Simulation summary

Crystal; Space group; Case; Theory; Remark; Result
Be3CdSe2Te2; R3m; -; PBEsol; -; CBM effective mass 0.19 m_e
AlBAs₂; No. 160; -1% uniaxial deformation along [11̄00]; r2SCAN; without LO-TO splitting; ω_max(Γ) 639 cm^-1
Nb3W2Mo; P2/m; -; PET-OMat-S (machine-learned potential); -; formation enthalpy -0.04 eV/atom
LaRuGe₃; No. 107; -; PBEsol; -; "DOS within ~0.2 eV of EF 0.386 states/eV per atom; Drude ħω_p (rms average over x, y and z) 3.949 eV; in-plane Drude plasma frequency 3.477 eV; intraband plasma frequency ωp (E ∥ c) 4.753 eV; directionally averaged resistivity–mean free path product 18.01 10⁻¹⁶ Ω m²; basal-plane ρλ 23.09 10⁻¹⁶ Ω m²"
Ta5Nb2; R-3m; -; r2SCAN; -; "phonon-limited in-plane resistivity ρab at 300 K 19.51 micro-ohm cm; c-axis resistivity due to electron-phonon scattering at 300 K 20.39 micro-ohm cm; dimensionless electron–phonon coupling λel-ph 1.071; 300 K electron mean free path 2.839 nm"
ScAlN₂; No. 166; at 4 GPa; PBEsol; -; low-frequency dielectric constant 29.8
RaNiBr6; R-3m; -; HSE06; -; "GH 5.39 GPa; Hill Young's modulus EH 14.16 GPa; elastic constant C11 12.73 GPa; elastic constant C12 7.11 GPa; elastic constant C13 10.82 GPa; elastic constant C33 55.66 GPa"
HfSn₂O₆; No. 162; at the lattice parameters of HfPt₂O₆; HSE06+BSE; -; refractive index at 589 nm including excitonic effects 2.046